First-principles data

transition-state theory on r2SCAN+rVV10 gives the reaction O-Fe(C5H5)* + H2O → O-Fe(OH)* + CpH (co-reactant's ligand exchange; following O-H* + FeCp2 → O-Fe(C5H5)* + CpH; the grafted Fe is bonded to one O and one OH of the surface) on α-cristobalite SiO2(101) surface with a single-silanol density of 4.9 nm⁻² (slab model with a 1.63 nm² lateral cell) (remark: this method missed its lab check on barriers; the products lie above the transition state) a log10 of the reaction rate per free site in s⁻¹ from the gas at 1 Torr and 200 °C of 5.1, a log10 of the reaction rate per free site in s⁻¹ from the gas at 1 Torr and 300 °C of 4.5, a log10 of the reaction rate per free site in s⁻¹ from the gas at 1 Torr and 400 °C of 4.2, a log10 k (s⁻¹) for barrier crossing starting from an intermediate, 100 °C of 3.4, a log10 k (s⁻¹) for barrier crossing starting from an intermediate, 200 °C of 5.3 and a log10 k (s⁻¹) for barrier crossing starting from an intermediate, 300 °C of 6.5.